Simulation summary

r2SCAN+rVV10 with HSE06 band edges gives P63/mmc WS2(0001) on Cmc21 Zn2PN3(100) a valence band offset (WS2 relative to Zn2PN3) of 0.20 eV and a conduction band offset (WS2 relative to Zn2PN3) of -2.51 eV.
DFT-r2SCAN gives the AlGaSb2(001)/ZrNi2Si2 interface an interface energy of 0.82 J/m^2.
r2SCAN+rVV10 predicts that indium monoselenide monolayer/ruthenium dioxide (110) has a rigid work of separation of 0.385 J/m^2, an equilibrium interlayer distance d_eq of 2.271 Å, a work function Φ of the contact of 5.464 eV and a change in vacuum level upon adsorption of the 2D material of -0.256 eV.
HSE06 + spin-orbit coupling gives the germanium/Zn0.6875Hg0.3125S interface on a (110) GaAs substrate a valence band offset (Ge relative to Zn0.6875Hg0.3125S) of 1.618 eV, a calculated band gap E_g of Ge of 0.711 eV and a calculated band gap E_g of Zn0.6875Hg0.3125S of 1.910 eV.